First-principles data

Q: What does PBE give for Cr10In2SnGe3 (Fmm2)?
A: The E_f is 0.27 eV per atom.

Q: What does PBEsol give for the calcium hafnium manganese silicide CaHfMn₄Si₄ (C2/m, #12)?
A: The density of states N(E) averaged over approximately E_F ± 0.2 eV is 0.523 states/eV per atom, the DOS spin polarization near E_F is 12.08 % and the maximum local spin moment is 1.850 μB.

Task: estimate the r2SCAN result for an isolated sheet of cadmium fluoride (+3.2% uniaxial strain along a shortest lattice vector, other dimensions held).
Answer: m_e* 0.54 m0

Q: What does PBEsol give for an isolated sheet of Bi₃SbTe₆ (+1.5% biaxial strain in its plane) (remark: doubtful)?
A: The directional harmonic mean hole mass ⟨1/m_h*⟩⁻¹ is 0.470 m0.

Q: What does PBE+D4 give for AsIn₅P₄ (Imm2, #44) (+1.5% uniaxial strain along [010])?
A: The energy relative to the unstrained structure is 1.492 meV atom⁻¹ and the uniaxial normal stress (compression negative) is 1.187 GPa.

Task: estimate the RPBE result for the gallium vanadium carbide GaVC₂ (P3m1, #156) (+3% uniaxial strain along [0001]) (remark: doubtful).
Answer: density of states N(E) averaged over approximately E_F ± 0.2 eV 0.270 states/eV per atom

Task: estimate the PBEsol result for γ-magnesium hydride (Pbcn, #60) (+2% biaxial strain in the (001) plane, other dimensions held).
Answer: calculated band gap 3.48 eV

Q: What does LDA give for Ag₂NaS₄Sb (I-42m, #121)?
A: The mean atomic volume is 23.7 Å³ per atom.

Q: What does PBE0 give for gallium phosphide?
A: The calculated band gap is 3.02 eV.
When it is measured, the band gap is 2.3 eV (p-type).

Task: estimate the HSE06@PBE result for the tin lead oxide SnPbO₂ (Cmc2₁, #36) (+3% biaxial strain in the (001) plane).
Answer: calculated band gap 2.22 eV

Q: What does PBE give for intermetallic Au₂Cu₂In₃Sn (Pmm2, #25) (+0.5% biaxial strain in the (001) plane)?
A: The density of states N(E) averaged over approximately E_F ± 0.2 eV is 0.337 states/eV per atom, the energy relative to the unstrained structure is 0.263 meV atom⁻¹ and the ⟨σ_∥⟩ (tension positive) is 0.420 GPa.

Task: estimate the optB88-vdW result for matlockite-type BaClF (P4/nmm, #129).
Answer: m_e* 0.57 m0

Q: What does EAM (force field) give for MoSi2-type AlAu₂ (-3% uniaxial strain along [001], other dimensions held)?
A: The lowest Γ-point phonon frequency excluding acoustic modes (imaginary reported as negative) is 99.39 1/cm.

Task: estimate the PBE result for the lithium iron phosphide LiFe₆P₄ (P-6m2, #187).
Answer: E_f -0.53 eV per atom

Task: estimate the PBE result for intermetallic Y₁₂Cr₆In (R-3, #148).
Answer: magnetic moment per atom 0.00 μB per atom

Q: What does HSE06@PBE give for the gallium aluminum arsenide GaAl₂As₃ (I-4m2, #119) (-1% biaxial strain in the (001) plane)?
A: The calculated direct gap E_g,dir is 1.895 eV.

Task: estimate the PBE+U result for Sr2V6O13 (Cm).
Answer: maximum local spin moment 1.810 μB

Task: estimate the LDA result for O₄SiSn (Pc, #7) (-2% biaxial strain in the (001) plane).
Answer: mean atomic volume 14.7 Å³ per atom

Task: estimate the PBEsol result for TiWO5 (I4mm).
Answer: unit-cell parameter a 5.121 Å, c-axis lattice parameter 9.226 Å, mass density 4.278 g/cm³ and mean nearest-neighbour (NN) spacing 1.843 Å

Q: What does PBEsol give for Ti6IrAu (Pm-3) (+1.5% uniaxial strain along [001])?
A: The mass density is 8.944 g/cm³, the mean nearest-neighbour (NN) spacing is 2.544 Å, the shortest bond length from Ti to its first coordination sphere is 2.441 Å, the longest Ti bond length in the first coordination shell is 3.090 Å and the average lateral strain is -0.460 %.

Q: What does LDA give for the silver copper chloride AgCuCl₂ (P3m1, #156) (+1.2% biaxial strain in the (0001) plane)?
A: The mean atomic volume is 20.4 Å³ per atom.

Task: estimate the SevenNet-0 (machine-learned potential) result for Cd₃Se₂Te₂Zn (P3m1, #156).
Answer: elastic stiffness constant C44 10.23 GPa, ν_VRH 0.370, longitudinal sound speed in the polycrystalline material 3.172 km s⁻¹, isotropic aggregate V_S 1.442 km s⁻¹ and Debye temperature derived from elastic moduli 153.6 K

Q: What does MACE-MPA-0 (machine-learned potential) give for the silver gallium titanium oxide AgGaTi₂O₆ (P4/mmm, #123)?
A: The lowest Γ-point phonon frequency excluding acoustic modes (imaginary reported as negative) is -199.3 1/cm.

Q: What does LDA give for intermetallic Zr₂Ni (I4/mcm, #140) (+1.2% biaxial strain in the (001) plane)?
A: The out-of-plane strain normal to (001) is -1.323 %.